DFT results

formula; space group; system; method; remark; result
TiSn2TaSe5S3; Pm; -; rev-vdW-DF2; -; calculated band gap 0.00 eV
TiTaNbIr(110) slab; F-43m; 13.4 Å thick film; DFT (LDA); doubtful: it includes the strain energy of another functional's geometry; specific surface energy 2.96 J m⁻²
YAu2In; -; (11-20)-oriented slab, about 9 Å thick, orientation given in the ordered crystal's axes, with palladium in place of the outermost gold; DFT-HSE06; -; calculated band gap 0.00 eV
CsScCdBr6; P312; -; DFT-HSE06; doubtful: it includes the strain energy of another functional's geometry; E_f -1.71 eV per atom
PtAgCu5Al(11-20) slab; R3m; 8.3 Å thick film; DFT-r2SCAN; -; density of states within about 0.2 eV of the Fermi energy 0.389 states/eV per atom
ScIn2GaO6; Cm; neutral native O interstitial, 30-atom supercell, referenced to the pure elements; DFT-HSE06; doubtful: it includes the strain energy of another functional's geometry; E_f 1.55 eV
Y2AlFeI2; Cm; -; DFT (LDA); -; total magnetic moment per atom 0.09 μB per atom
PdAg2F5; P-1; neutral Ag vacancy, 32-atom supercell, referenced to the pure elements; r2SCAN+D3(BJ)-ATM; -; E_f 0.74 eV
In2Te(010) slab; C2/m; 10.9 Å thick film; DFT-HSE06; doubtful: it includes the strain energy of another functional's geometry; specific surface energy 0.25 J m⁻²
BaZn2; Imma; -; OFR2; doubtful: it includes the strain energy of another functional's geometry; E_f -0.20 eV per atom
SrLa2SnO6; R-3; substitutional K impurity at the Sr site, 1-in-4 replacement; DFT-r2SCAN; -; "a 6.138 Å; lattice parameter c 14.51 Å; ⟨d⟩ from the doped site to its 6 NNs 2.557 Å; relative change in volume per atom 0.936 %"
eta2-AlCu; C2/m; -; DFT-HSE06; -; density of states within about 0.4 eV of the Fermi energy 0.177 states/eV per atom